Computed values

Mg3Pd2Zn7 (space group R-3m); r²SCAN; L* (CIELAB colour): 88; CIELAB a*: 1; color parameter b*: 5; C*ab: 5
GdTeBr (space group Pmmn, #59); r²SCAN+rVV10; formation enthalpy: -1.83 eV atom⁻¹
Rb3HoY2Se6 (space group C2/m, #12); r²SCAN+rVV10 (remark: 4f levels left out); ΔE_hull: 0.0 meV atom⁻¹; crystallographic density Dx: 4.95 g/cm3
Ta3C2 (space group R-3m); r²SCAN; carbon electric field gradient (Vzz): -0.06 ×10²¹ V/m²; asymmetry parameter of the electric field gradient at C: 0.00
AgAuS (space group P21/m); r²SCAN+rVV10; elastic tensor component C11: 43.8 GPa; elastic tensor component C12: 27.7 GPa; elastic tensor component C13: 31.0 GPa; elastic tensor component C22: 78.7 GPa; elastic tensor component C23: 42.2 GPa; elastic tensor component C33: 83.6 GPa
CaZn2Al2 (space group I4/mmm, #139); r²SCAN; (ρλ)_max (worst transport axis): 13.0 ×10⁻¹⁶ Ω m²
MnAlGe (space group Pnma); r²SCAN; plasma energy: 3.88 eV; Fermi velocity vF (rms): 4.78 ×10⁵ m/s; ρ0 × λ: 16.7 ×10⁻¹⁶ Ω m²; lowest plasma frequency ωp: 2.75 eV; Drude plasma energy (maximum over directions): 5.05 eV; figure of merit ρλ along the optimal transport axis: 10.6 ×10⁻¹⁶ Ω m²
C4H4BaO6 (space group P212121, #19); r²SCAN+rVV10; E(VB) − E(VB−1): 0.00 eV
CsPtCuH6 (space group P312); r²SCAN shifted to the HSE06 gap; calculated energy difference ΔE (absorption onset minus band gap): 0.39 eV; photon energy hν at the 10 per micron onset of direct absorption: 2.84 eV; α_direct at λ = 589 nm: 0.00 per μm; maximum theoretical PV efficiency for a 0.5-micrometer-thick absorber (direct absorption only): 5.9 %
Ag3BO3 (space group R-3c, #167); HSE06; calculated minimum direct energy gap: 2.35 eV; calculated band gap with SOC: 2.21 eV
Fe6Al2B (space group P-62m, #189); r²SCAN; minimum iron–boron bond distance d_min: 2.11 Å; minimum iron–aluminum bond distance d_min: 2.50 Å
Na2ZnSiO4 (space group Pna21, #33); r²SCAN shifted to the HSE06 gap; refractive index na at 589 nm: 1.61; real part of the refractive index for E ∥ b at 589 nm: 1.60; refractive index n in the crystallographic c direction at λ = 589 nm: 1.60